crystal, space group, system, method, remark, result
HfO2, Pca21, "N on O's site next to N on O's site, charge +1, at a 3-fold site of O, C1 symmetry", PBEsol at r²SCAN's lattice, -, length of the defect's N-N bond 1.370 Å
zinc-blende BN, -, "N_i, q = +1, D2d", HSE06 at r²SCAN's lattice, -, length of the defect's N-N bond 1.236 Å
clean (110)-oriented InP surface, -, "N atom (in N2, which has no bond to the surface; bonded to N; one of 2 alike) of reacted N2O (split into N2 (with no bond to the surface) and O (on P)), surface concentration Γ = 0.68 nm⁻²", r²SCAN+rVV10, other products may be lower, length of the N–N bond 1.09 Å; vertical offset Δz from the highest non-H atom of the pre-adsorption surface 2.7 Å